Simulation summary

ωB97M-V//ωB97X-D3(BJ) run on the gas-phase dissociation IrMeF⁺ (rearranged) → IrMe + F⁺ (remark: not checked against measurements) finished: dissociation energy (T = 0 K) = 12.80 eV
r2SCAN + defect scattering theory run on Al3 Nb1 in I4/mmm, tetragonal, Cl interstitial (Cl_i), D022 structure (remark: not checked against measurements; only the initial slope, as a whole at.% may add far less; may not be converged with the cell's size; another form has nearly the same energy) finished: Tr(Δρ0)/(3c) (c → 0) = 47.9 μΩ cm per at.%, specific residual resistivity along the a axis (dilute limit) = 35.0 μΩ cm per at.%, c-axis residual resistivity per atomic percent in the dilute limit = 73.6 μΩ cm per at.%
transition-state theory on optB88-vdW//r2SCAN+rVV10 run on clean (111) facet of Pt, reaction Hf(NMe2)4 → C8H23HfN4* + H* (by C-H scission; Hf(NMe2)4 = tetrakis(dimethylamido)hafnium) at a full inhibitor layer of aniline (bound by aniline → aniline*; 1.8 per nm²), less one molecule per cell,, 1.67 nm² cell, gas at 10 Pa (remark: not checked against measurements; with estimated vibrations) finished: Arrhenius activation energy of the surface reaction starting from the adsorbed state at 250 °C = 0.94 eV, log10 of the first-order rate constant for reaction of the adsorbed species, in s⁻¹, at 250 °C = 4.1, log10 of the reverse rate constant in s⁻¹ at 250 °C = 6.9, log10 of the reactive sticking probability at 250 °C = 0.0
r2SCAN+rVV10 run on amorphous HfO2 with 6.7 F/nm², reaction Hf* + 4 F* + 3 CH3OH(g) → Hf vacancy + HfF(OCH3)3(g) + 3 HF(g) at a top Hf atom (originally bonded to 5 F and 1 O), 1.19 nm² cell (remark: this method missed its lab check on which materials etch; one patch of a glass that a learned potential made; the surface is metastable, as it has a lower form) finished: energy of the overall reaction per atom removed = 5.63 eV